Computed values

Sr2CdI6 (P-31m)
functional: LAK
calculated energy gap: 3.08 eV

InAgPdCo (Pmmm), in the PtPdAgIn lattice
functional: HSE06 hybrid DFT
calculated energy gap: 0.00 eV

Al2In3Sc3N8 (P2/m)
functional: CAM-B3LYP
calculated energy gap: 6.08 eV

AgAu2Cu2 (C2/c), biaxially strained by +0.75% in the (001) plane
functional: HSE03
calculated energy gap: 0.00 eV

Ta2S5 (C2/m)
functional: HISS+SOC
calculated energy gap: 0.59 eV

In2Te5 (I4/m)
functional: DD-PBE0
calculated energy gap: 1.43 eV

NaIrS2 (R-3m)
functional: evGW@r2SCAN
calculated energy gap: 2.16 eV

Al5PtCo4 (P4/mmm)
functional: HSE06 hybrid DFT
calculated energy gap: 0.00 eV